Formula & Symmetry & Case & Functional & Remark & Result \\
\hline
CF$_4$ on an otherwise clean Pd(111) surface & - & molecular adsorbate, areal density 0.95 nm⁻² & rev-vdW-DF2 & the same calculation in r2SCAN+rVV10 missed its lab check & adsorption energy E$_{ads}$ (negative = exothermic) -0.16 eV \\
α-PbO$_2$-type TiO$_2$ supercell of 16 formula units with 1 Ti replaced by La and another 1 by P & - & lowest-energy configuration found, zero stress, space group P1 & HSE06 on r2SCAN+rVV10 geometries & not checked against measurements; the α-PbO2-type cell is partly reconstructed; the α-PbO2-type cell's phonons weren't tested & calculated bandgap energy 4.21 eV \\
Nb on Mo's site in amorphous MoN & - & mean over sites & RPBE on r2SCAN geometries & not checked against measurements; a learned potential made the glass; only 2 sites gave a value; sites were chosen for an easy hop of the host's atom & vacancy binding energy, E$_b$, with a neighbouring Mo vacancy (positive if attractive) 0.15 eV; Q − Q$_{self}$ for the vacancy hop, with Mo as the self-diffusing atom (barrier difference less binding) -0.45 eV \\
cubic SrTiO$_3$ & Pm$\bar{3}$m & Ba replacing Sr (Ba$_{\mathrm{Sr}}$), each chemical potential set to the energy per atom of the pure element & HSE06 & not checked against measurements & formation energy for E$_F$ in the middle of the band gap 0.32 eV; most stable charge state with the Fermi level at midgap 0.00 e; charge-state 0 formation energy (E$_F$ at the VB maximum) 0.32 eV \\
Ta(CH$_3$O)$_5$ + SiH$_2$Cl$_2$ → Ta(CH$_3$O)$_4$Cl + SiH$_2$ClOCH$_3$ TS (ligand exchange, gas phase) & - & step 2 of the 2-step path with 2S+1 = 1 & ωB97X-D3(BJ) & - & magnitude of the imaginary wavenumber 105 cm-1; Hirshfeld charge of the first reactant fragment 0.16 e \\
amorphous In-Zn-O with In:Zn = 1:1 & - & O atom (bonded to 1 In and 3 Zn; 3.42 Å from the defect) at interstitial H (charge +1; as a hydroxyl; nearest metals In at 2.4 Å, Zn at 2.4 Å, In at 2.7 Å, Zn at 2.7 Å and In at 2.7 Å) & LAK on r2SCAN geometries & such values missed their lab check; a learned potential made the glass; the sign means little, as η is near 1 & nuclear quadrupole coupling constant C_Q of ¹⁷O -2.45 MHz \\
amorphous In-Ga-Zn oxide (In:Ga:Zn = 3:2:1) & - & O atom (neighbours Ga at 1.86 Å (which has 4 O), In at 2.11 Å (5 O), In at 2.20 Å (6 O)), defect-free, quenched sample 5, 1 eV broadening, energy scale calibrated to ZnO's measured peak & LAK with a full core hole on r2SCAN geometries & not checked against measurements; a learned potential made the glass & X-ray absorption cross-section σ at O K-edge peak 1 of 4 1.18 Mb; O K-edge XAS peak cross-section (peak 2 of 4) 0.84 Mb; O K-edge absorption cross section at the 3rd of 4 peaks 0.41 Mb; oxygen K-edge X-ray absorption cross section at peak 4 of 4 0.37 Mb \\
gaseous RuF(NH2) & - & name: amidofluororuthenium & G0W0@ωB97X-D3(BJ)//ωB97X-D3(BJ) & not checked against measurements & binding energy of occupied level 19, counted from the highest, with levels of like energy grouped 34.1 eV \\
ordered Hf$_{0.5}$Zr$_{0.5}$O$_2$ & Pc & Y-H pair (Y$_{\mathrm{Zr}}$–H$_{\mathrm{i}}$), net spin moment: 1 μB for charge +1, 0 μB for charge 0, metastable defect configuration for charge 0 & HSE06 & the same atoms are lower as another defect; the host also self-traps holes; such energies were too low in their lab check & vertical photoionization energy for hole emission from charge state +1 1.89 eV \\
bare Cu(111) slab & - & C atom (bonded to 3 H and N; one of 6 alike) of intact adsorbed P(NMe2)3, at a coverage of 1.14/nm² & RPBE ΔSCF on r2SCAN+rVV10 geometries & not checked against measurements; the hole is probably overscreened in this small cell & core-level C 1s binding-energy shift (relative to C bonded to 3 H and N in gaseous P(NMe2)3, after adding the adsorbate-free surface's work function) -0.65 eV \\
monoclinic HfO$_2$ & - & N-N pair (N$_{\mathrm{O}}$–N$_{\mathrm{O}}$), first O site 4-coordinate by Hf, mean 2.20 Å, second O site 4-coordinate by Hf, mean 2.20 Å, spin-only moments 1 μB (charge -1) and 0 μB (charge -2), charge -2 in a higher-lying local minimum & r2SCAN & one charge is never the lowest (negative U); the pair isn't bound at some charges; this method missed its lab check & transition level ε(1-/2-) measured from the VBM 1.35 eV; transition level ε(1-/2-) measured down from the CBM 3.23 eV \\
NH$_2$/NH-terminated β-Si$_3$N$_4$(10$\bar{1}$0) (4.5 NH$_2$ nm⁻², 4.5 NH nm⁻²) & - & band of the N-H stretch of weakly hydrogen-bonded NH bonded to Hf and Si (one mode per cell) at the reacting site after the step N-H* + Hf(NMe2)4 → N-Hf(NMe2)3* + HNMe2, supercell cross-section 1.3 nm² & r2SCAN+rVV10 & not checked against measurements; the product may have lower forms & infrared band strength per cell for out-of-plane polarisation 0.4 km/mol \\
transition state of the gas-phase reaction Hf(MeCp)2(CH3)2 + Si(O)(OSiH3)2 → Hf(OSi(OSiH3)2(cyclo[C(CH3)CHCHCHCH]))(MeCp)(CH3)2 & - & singlet path; second reactant: a molecular model of a silanone, which is an Si=O; surface modeled: silica & ωB97X-D3(BJ) & - & magnitude of the imaginary wavenumber 119 cm-1; Hirshfeld charge of the first reactant fragment -0.04 e \\
free pair of neutral rhenium and thallium atoms & - & lowest state identified, spin-unrestricted SCF & scalar-relativistic r2SCAN & - & number of unpaired electrons (n$_α$ − n$_β$) at r = 0.45 Å 2; number of unpaired electrons (n$_α$ − n$_β$) at r = 0.5 Å 0.00; number of unpaired electrons (n$_α$ − n$_β$) at r = 0.6 Å 0.00; number of unpaired electrons (n$_α$ − n$_β$) at r = 0.7 Å 0.00; number of unpaired electrons (n$_α$ − n$_β$) at r = 0.8 Å 0.00; number of unpaired electrons (n$_α$ − n$_β$) at r = 0.9 Å 0.00 \\
shorted MIM capacitor with a wurtzite Al$_{0.67}$Sc$_{0.33}$N(0001) dielectric and Pt(111) electrodes & - & 8 cation planes thick, ordered alloy with zigzag chains of the rarer cation, fcc Pt strained to fit the film, abrupt single-domain model, with Ga in place of all the outermost cations at its top interface, at the bottom electrode & LDA on r2SCAN+rVV10 geometries & the same calculation in r2SCAN+rVV10 missed its lab check; includes any change in the interface's bonding & electron barrier change ΔΦ$_n$ upon polarization switching (away from the electrode minus toward it) -0.38 eV \\
free-standing (001) slab of monoclinic (P21/c) HfO$_2$ with 6 cation layers & - & 2×1 surface cell, unpassivated surfaces, 1 Ca_Hf and 1 V_O per 53 Å² supercell, dopants in the first (outermost) cation layer & PBEsol on r2SCAN+rVV10 geometries & not checked against measurements & incorporation energy per Ca dopant from rocksalt CaO, with monoclinic HfO$_2$ as by-product -0.955 eV per Ca; Δ(E$_{vac}$,near − E$_{vac}$,far) on doping (faces near to and far from the dopants) -0.89 eV \\
NbSi$_2$ & P6$_2$22 & B-vacancy pair (B$_{\mathrm{i}}$–V$_{\mathrm{Nb}}$), in a hole beside the vacant site & RPBE + defect scattering theory & not checked against measurements & Δρ$_0$,avg/c in the dilute limit 78.7 μΩ cm per at.% \\
Al on Hf's site near the interface of monoclinic HfO2(001) on amorphous SiO2 & - & 0.6 Å into the monoclinic HfO2 from interface 2, at a site bonded to 7 O, Fermi level at the VBM of monoclinic HfO2, against fcc Al and hcp Hf & HISS & one site in one model; a hybrid's energy for a metal is a doubtful reference; not checked against measurements & formation energy for a defect charge of +1 3.45 eV; formation energy for a defect charge of 0 5.05 eV; formation energy for a defect charge of -1 6.52 eV \\
AuAl$_2$ & Fm$\bar{3}$m & Mn replacing Au (Mn$_{\mathrm{Au}}$) & PBEsol on r2SCAN geometries & not checked against measurements & dissolution energy of Mn with elemental bulk Mn and Au as reference states 2.18 eV \\
rutile TiO2 & P42/mnm & Pt on Ti's site, charge -1, spin 1/2, about D2h symmetry, nucleus: Ti with 6 O at 1.88 to 1.99 Å, 3.58 Å from the atom with the most spin, mean of 4 alike & r2SCAN on HSE06 geometries & - & Voronoi spin population of the atom 0.090 electrons \\
reactant complex of the gas-phase ligand exchange AlH(CH3)2 + Al(N(CH3)2)3 → AlH(N(CH3)2)(CH3) + Al(N(CH3)2)2(CH3) & - & singlet state & ωB97X-D3(BJ) & - & entropy difference ΔS vs. free reactants (298 K, 1 bar) -182.4 J/(mol K); d(Al–Al) of the additional bond between the reactants 2.66 Å; Mayer bond order of the additional Al–Al bond between the two reactants 0.16; r(H–Al) for the extra bond linking the two reactants 1.73 Å; Mayer bond order for the additional inter-reactant H-Al bond 0.51; Hirshfeld charge of the first reactant fragment -0.05 e \\
Si & - & Se-Sn pair (Se$_{\mathrm{Si}}$–Sn$_{\mathrm{Si}}$), charge +1, spin 1/2, about C3v symmetry, nucleus: Si with 3 Si at 2.34 Å and 1 Se at 2.51 Å, with the most spin, mean of 3 alike & DD-PBE0 on HSE06 geometries & probably depends on the cell's size & Voronoi spin population of the atom 0.117 electrons \\
monoclinic Ga$_2$O$_3$ & - & vacancy-H pair (V$_{\mathrm{Ga}}$–H$_{\mathrm{i}}$), Ga site surrounded by 4 O atoms averaging 1.84 Å away, m$_{tot}$(q = -1) = 1 μB, m$_{tot}$(q = -2) = 0 μB, q = -2 not in its ground-state configuration & HSE06 & the host also self-traps holes; such barriers missed their lab check, and real ones can be far lower & Marcus-theory energy barrier to hole capture, initial charge -2 0.18 eV \\
hexagonal La$_2$O$_3$ & - & N-Si pair (N$_{\mathrm{O}}$–Si$_{\mathrm{La}}$), charge +2, at a 4-fold site of O, C1 symmetry, atom: the defect's Si, with 3 O and 1 N as neighbours & r2SCAN & - & largest wavenumber from the one-atom partial Hessian (rest of the lattice frozen) 644 cm-1; Einstein wavenumber along the intermediate principal axis (all other atoms fixed) 591 cm-1; Einstein wavenumber along the softest principal axis (all other atoms fixed) 556 cm-1 \\